## InSb, (110) film, approximately 9 Å thick
PBEsol results
lattice constant a: 4.594 Å
lattice constant b: 6.497 Å
mean distance to the nearest neighbour: 2.811 Å
height between the outermost atoms: 7.588 Å

## GaLiO$_{2}$ [Pna2$_{1}$], (010) surface plane, 9.6 Å thick film
SCAN results
ionization energy: 6.8 eV

## NbSiC$_{2}$ [P3m1], neutral Nb vacancy (V$_\text{Nb}$) (site 1 of 3), calculated in a cell of 48 atoms
r2SCAN results
density of states within about 0.4 eV of the Fermi level: 0.322 states/eV per atom

## AgSbBr$_{4}$ [P2/m], sheet, thickness 1 layer
PBE+D3(BJ) results
cleavage energy: 0.2 J/m2

## NbSiAs, (100) film, about 10 Å thick, with Ge for the outermost As
PBEsol results
work function: 4.6 eV

## TiHf$_{4}$N$_{5}$ [R$\bar{3}$m]
PBE results
lattice constant a: 3.179 Å
lattice constant c: 38.67 Å

## NbTiO$_{4}$ [Imm2], (100) surface plane, 5.9 Å thick film
PBEsol results
remark: doubtful: the average over energy may be far from the value at the Fermi level itself, and can even change the other way
density of states within about 0.2 eV of the Fermi level: 0.573 states/eV per atom

## FeSi-type RuSi [P2$_{1}$3], substitutional Al on the Ru site (Al$_\text{Ru}$), x_Al = 12.5%
RPBE results
computed gap between filled and empty levels: 0.000 eV

## SnSiO$_{4}$ [P2$_{1}$]
rigid-ion Morse (force field) results
remark: doubtful: it relaxed to a cell whose proportions differ from the given one's by over 8%
volume: 15 Å³/atom

## Ge$_{8}$SnSi [Cm]
PBEsol results
density: 5.131 g/cm³
mean distance to the nearest neighbour: 2.452 Å
lattice constant a: 21.06 Å
lattice constant b: 4.053 Å
lattice constant c: 5.734 Å
β of the conventional cell: 105.8 °

## LaAu2, (110) film, about 8 Å thick
PBEsol results
density of states within about 0.2 eV of the Fermi level: 0.750 states/eV per atom

## Zn$_{2}$SiO$_{4}$ [Pbam]
MACE-MPA-0 (machine-learned potential) results
bulk modulus: 174 GPa

## SiGe [Cm]
PBE results
lattice constant a: 17.26 Å
lattice constant b: 3.975 Å
lattice constant c: 7.939 Å
β of the conventional cell: 103.3 °

## Ti$_{2}$TaSe$_{6}$ [C2/m]
r²SCAN+rVV10 results
volume: 22 Å³/atom

## Ga$_{2}$InSe$_{3}$ [Cm], sheet, 2 monolayers
HSE06@PBE results
computed smallest direct gap: 1.993 eV

## InScY$_{2}$N$_{4}$ [Pmmm], neutral Sc antisite on the Y site (Sc$_\text{Y}$), calculated in a cell of 32 atoms
PBE results
mean outward shift of the defect site's first shell of neighbours: -0.064 Å
largest shift of a host atom: 0.068 Å